Simulation summary

formula; symmetry; method; result
Co2Hf2Si; Cmmm, No. 65; DFT (r2SCAN); largest local spin moment inside an integration sphere 0.90 μ_B
FeI3O9; P6_3, No. 173; DFT (r2SCAN); "elastic stiffness C11 73.1 GPa; elastic stiffness C12 23.7 GPa; elastic stiffness C13 26.5 GPa; elastic stiffness C33 31.8 GPa; elastic stiffness C44 20.9 GPa"
Ga2LaCa3; Pmc2_1, No. 26; DFT (r2SCAN); "width of the energy range where the principal components of Re ε differ in sign 0.00 eV; avg. Im ε_inter for λ from 800 to 2500 nm 30"
ZnHfCa; P4/nmm, No. 129; DFT (r2SCAN); interstitial electron count per f.u. 0.03